DFT results

Calculations on MgPd2In (space group Fm-3m) (wavelength: 633, thickness: 10) with PBEsol, from the optical spectrum yield a plasma frequency ωp of the free electrons of 7.83 eV.